Computed values

AgPS [Pnma]; PBEsol; bulk modulus K: 66 GPa
Ga2MnV [F-43m], lattice fixed to that of VMnAl2; rSCAN (remark: doubtful); magnetic moment per atom: 0.14 μ_B/atom
Ir2Nd [Fd-3m]; PBEsol (remark: without LO-TO splitting); highest Γ-point phonon frequency: 222 1/cm
ordered Mg0.5Hg0.5S0.25Te0.75 [Pmm2]; PBEsol; E_form: -0.53 eV atom⁻¹
AgMgRuSi [F-43m]; HSE06; calculated band gap: 0.00 eV
BaSr2Y [P4/mmm]; rMS-RPBEl (remark: doubtful: it includes the strain energy of another functional's geometry); E_form: 0.18 eV atom⁻¹
GaPd2Ta [P4/mmm]; r²SCAN (remark: doubtful); Drude plasma frequency for light polarized along c: 5.456 eV; bulk resistivity × MFP, c direction: 12.14 10⁻¹⁶ Ω m²
CCaFNaO3 [P-6m2]; GW (G₀W₀@r²SCAN); calculated band gap: 6.89 eV
O6PdPt2Rh3 [C2/m]; PBEsol; bulk modulus K: 221 GPa
Ag2CdGeSeTe3 [Cm], ε = +2% along [100], all other strain components zero; r²SCAN; energy relative to the unstrained structure: 2.473 meV per atom; uniaxial stress σ (positive in tension): 1.270 GPa
Ca3Ga2O6 [I4/mmm], 6 GPa; r²SCAN; lowest zone-center optical phonon frequency (negative if imaginary): 99.47 1/cm; mean clamped-ion dielectric constant: 3.703; isotropically averaged refractive index n(λ → ∞): 1.924; birefringence Δn (n_e − n_o): -0.035
F2O6P2S [P-3]; rVV10; lowest zone-center optical phonon frequency (negative if imaginary): -176.8 1/cm